{"compound": "O interstitial defect in amorphous Ga₂O₃", "system": "site-averaged, Fermi level at the conduction band minimum (n-type limit), ½O₂ reference", "method": "r²SCAN", "remark": "a learned potential made the glass; not checked against measurements, and a related check on crystals missed", "E^f (q = 0) [eV]": 0.91, "E^f (q = -2) [eV]": -1.93}
{"compound": "self-trapped holes (a peroxide at charge +2) in amorphous In-Ga-Zn oxide (In:Ga:Zn = 2:1:1)", "system": "on atoms within a few Å of an O site at the top of the valence band, originally bonded to Zn at 1.90 Å, Ga at 1.97 Å, In at 2.05 Å, Fermi level at the conduction band minimum, against the perfect film", "method": "r²SCAN", "remark": "a learned potential made the glass; not checked against measurements, and a related check on crystals missed; a single hole may be bound too weakly; one site in one model", "E^f (q = +1) [eV]": 1.31}
{"compound": "SiH₃SiH₂SiH₂ adsorbed on the Si-terminated (111) face of CoSi₂ after preadsorption of 6.3 CH₂CHCH₂ species per nm²", "system": "simulation cell of 1.12 nm² in the surface plane", "method": "optB88-vdW//rev-vdW-DF2", "remark": "the same calculation in rev-vdW-DF2 missed its lab check on clean surfaces; the surface itself rearranges; the layer rearranges into a higher form than its reference, and a lower one may exist; an adsorbed state may be short-lived; the search may have missed a lower arrangement of the layer", "E_form using SiH₄ gas and H₂ gas as references [eV]": 0.77}
{"compound": "CH₃N(C)CH₂CH₂N(CH₃)CH₃* on Al/Ni-terminated NiAl(110)", "method": "RPBE//rev-vdW-DF2", "remark": "the same calculation in rev-vdW-DF2 missed its lab check", "ΔEf (vs. CH₄(g), NH₃(g), H₂(g)) [eV]": 8.57}
{"compound": "Ni(PF₃)₃ on (010)-oriented NiSi with a mixed Ni/Si terminating layer (crystal axes chosen so that b < a < c)", "method": "r2SCAN+rVV10//rev-vdW-DF2", "remark": "the same calculation in rev-vdW-DF2 missed its lab check; the surface itself rearranges", "formation energy referenced to solid Ni and gas-phase HF, PH₃ and H₂ [eV]": -7.83}
{"compound": "an O vacancy holding one H in amorphous Ga-Zn oxide (Ga:Zn = 1:5)", "system": "mean over 3 sites with 2 Ga + 1 Zn around the site, Fermi level at the conduction band minimum, against ½O2 and ½H2", "method": "HSE06", "remark": "a learned potential made the glass; not checked against measurements", "E^f (q = +1) [eV]": 3.46}
{"compound": "atomic H adsorbed on Si-terminated C54-TiSi2(111) precovered with 7.3 Cl per nm²", "system": "simulation cell of 1.36 nm² in the surface plane", "method": "r2SCAN+rVV10//rev-vdW-DF2", "remark": "the same calculation in rev-vdW-DF2 missed its lab check on clean surfaces; the surface itself rearranges; the layer has a lower arrangement that the search missed; may include a further rebuilding of the surface", "formation energy E_f with respect to gaseous H₂ [eV]": -0.43, "adsorption energy difference from the bare surface (positive if weaker) [eV]": -0.12}
{"compound": "SiN(C(CH₃)(NCH(CH₃)₂))(CH(CH₃)₂) on the Co/Si-terminated CoSi(100) surface", "method": "RPBE//rev-vdW-DF2", "remark": "the same calculation in rev-vdW-DF2 missed its lab check", "ΔEf [CH₄(g)/NH₃(g)/SiH₄(g)/H₂(g) reference] [eV]": 8.22}
{"compound": "CH₃N(CH)NH₂ on Rh(111)", "method": "rev-vdW-DF2", "remark": "this method missed its lab check", "ΔEf (vs. CH₄(g), NH₃(g), H₂(g)) [eV]": 2.40}
{"compound": "CH₂CHC adsorbed at the Ru/Si-terminated (110) face of CsCl-type RuSi", "method": "rev-vdW-DF2", "remark": "this method missed its lab check", "E_form using CH₄ gas and H₂ gas as references [eV]": 3.27}
{"compound": "CH₃C(CH)CH₃* on Al/Co-terminated CoAl(110)", "method": "rev-vdW-DF2", "remark": "this method missed its lab check", "E_form using CH₄ gas and H₂ gas as references [eV]": 2.63}
{"compound": "HCO on Ni(111)", "method": "rev-vdW-DF2", "remark": "this method missed its lab check", "ΔEf (vs. CH₄(g), H₂O(g), H₂(g)) [eV]": 1.47}